DFT results

Task: estimate the PET-OMat-S (machine-learned potential) result for In9ZrHf2 (Fmmm, #69).
Answer: shear modulus (Hill average) 35.93 GPa, Young's modulus (Hill average) 91.22 GPa, highest zone-centre vibration of the computed cell 173.0 cm⁻¹, energy of mixing from ZrIn3 and HfIn3 in the I4/mmm structure 1.857 meV/atom, Poisson's ratio (Hill average) 0.270 and longitudinal speed of sound in a polycrystal 3.555 km/s

Q: What does PET-MAD-S 1.6 (machine-learned potential) give for CsSrInBr6 (P312)?
A: The shear modulus (Hill average) is 4.15 GPa, the Young's modulus (Hill average) is 11.31 GPa, the elastic constant C11 is 22.40 GPa, the elastic constant C12 is 15.02 GPa, the elastic constant C13 is 10.60 GPa and the elastic constant C33 is 13.82 GPa.